Calculated properties

crystal	space group	method	remark	conduction-band effective mass [m0]
K2SrSiO4	I-42m	SOGGA11	-	0.64
As2Ba2Sr	P-3m1	DFT-PBEsol	doubtful: the gap is so narrow that the bands may be inverted	0.37